Calculated properties

r2SCAN meta-GGA gives YTh2B6C3 in P6/mmm a N_4d(EF) of Y in states/(eV·Y atom) of 0.39, a N_6d(EF) of Th in states/(eV·Th atom) of 0.20, a N_5f(EF) of Th in states/(eV·Th atom) of 0.28, a N_2p(EF) of B in states/(eV·B atom) of 0.11 and a N_2p(EF) of C in states/(eV·C atom) of 0.18.

r2SCAN meta-GGA predicts that BaPtCuIn5 in Imm2 has a N_5d(EF) of Ba in states/(eV·Ba atom) of 0.35, a N_5d(EF) of Pt in states/(eV·Pt atom) of 0.23, a N_3d(EF) of Cu in states/(eV·Cu atom) of 0.090, a N_5s(EF) of In in states/(eV·In atom) of 0.074 and a N_5p(EF) of In in states/(eV·In atom) of 0.28.

r2SCAN meta-GGA gives CuYC in C2/m a N_4d(EF) of Y in states/(eV·Y atom) of 0.58, a N_3d(EF) of Cu in states/(eV·Cu atom) of 0.073 and a N_2p(EF) of C in states/(eV·C atom) of 0.27.

r2SCAN meta-GGA gives MgSc₃C in P6₃/mmc a N_3d(EF) of Sc in states/(eV·Sc atom) of 0.46 and a N_2p(EF) of C in states/(eV·C atom) of 0.057.